## the reaction Zr(CH3O)(MeCp)2(CH3)* + H* → Zr(CH3O)(MeCp)2* + CH4* on Al-terminated D023-ZrAl3(110)
optB88-vdW//rev-vdW-DF2 results
remark: this method puts whole depositions too far uphill
reaction energy with each species adsorbed separately: -0.81 eV